Simulation summary

Calculations on the band of the Hf-H stretch of HfH bonded to five C, N and O (one mode per cell) at the reacting site after the step O-Hf(C5H5)(NMe2)2* → O-HfH(C5H5)(NMe2)* + MeN=CH2 (earlier: HfCp(NMe2)3 binds at O-H and loses NMe2 as HNMe2) on (101)-oriented alpha-cristobalite SiO2 with 4.9 Q3 Si-OH surface sites per nm² (computational cell 1.6 nm² in area) with PBEsol (remark: such values missed their lab check in r2SCAN+rVV10; the product may have lower forms) yield a harmonic frequency of 1513 cm⁻¹.
Calculations on the F-Pt pair (F_i–Pt_Si) in silicon (charge 0, C1 but nearly Cs symmetry, local vibrational mode: the only one, mainly a stretch of Si-F) with r²SCAN yield a harmonic vibrational frequency of 572 cm⁻¹, a harmonic mode frequency ω (64-site supercell, Brillouin zone sampled at one point) of 587 cm⁻¹ and a harmonic frequency with one ²⁸Si atom 1.72 Å from the defect's F replaced by ³⁰Si of 567 cm⁻¹.
With RPBE at r2SCAN's lattice, we obtain for the O-C pair (O_N–C_Si) in beta-silicon nitride (No. 176) (charge -1, C1 symmetry, local vibrational mode: the 2nd highest of 2, mainly a stretch of Si-C, in a phonon gap) (remark: its lab check passed, but had no case like this; may lie within the host's longitudinal optical band) a harmonic vibrational frequency of 754 cm⁻¹.
Calculations on the H-C pair (H_i–C_O) in o-hafnium oxide (No. 29) (charge -1, at a 4-fold site of O, C1 symmetry, local vibrational mode: the highest of 3, mainly a stretch of C-H) with HSE06 at r2SCAN's lattice yield a harmonic vibrational frequency of 2999 cm⁻¹.
Calculations on the band of the bend of OH bonded to two Al (the 3rd highest in wavenumber of 4 such; 2 modes per cell) at the reacting site before the step O-H* + O-MoF5* → (O)2MoF4* + HF (earlier: MoF6 binds at O-H and loses F as HF) on hydroxylated α-Al2O3(0001) surface with 15.3 bridging OH groups per nm² (computational cell 1.4 nm² in area) with PBEsol (remark: such values missed their lab check in r2SCAN+rVV10; less sure, as it couples to atoms that were held) yield a harmonic freq. (intensity-weighted avg.) of 766 cm⁻¹.
Calculations on interstitial C next to interstitial O in 4H-SiC (P63mc) (4H polytype, charge 0, C1 symmetry, local vibrational mode: the highest of 6) with RPBE at r2SCAN's lattice yield a harmonic vibrational frequency of 1235 cm⁻¹.
With rev-vdW-DF2, we obtain for the band of the antisymmetric deformation of SiH3 bonded to Ge (4 modes per cell) at the reacting site after the step Si2H6(g) → SiH3* + SiH3* (at the two atoms of one dimer (bare Ge and bare Ge)) on otherwise H-covered Ge(001)-2×1 (2.6 nm² cell) (remark: the product may have lower forms) a harmonic freq. (intensity-weighted avg.) of 903 cm⁻¹.
Calculations on the band of the antisymmetric Al-N stretch of NH bonded to three Al (mixed with the skeletal bend at NH bonded to three Al; one mode per cell) at the reacting site after the step N-H* + HfCl4 → N-HfCl3* + HCl on AlN(10-10) with all Al on-top sites singly occupied by NH2 and all N on-top sites by H (computational cell 0.9 nm² in area) with rev-vdW-DF2 (remark: the product may have lower forms; less sure, as it couples to atoms that were held) yield a harmonic frequency of 685 cm⁻¹.